| formula | space group | method | volume [Å3/atom] |
|---|---|---|---|
| Zn3W2TeO12 | P2/c | hybrid DFT (HSE06) | 11.1 |
| Sr2Ca3CdO6 | Fddd | DFT (r2SCAN) | 14.7 |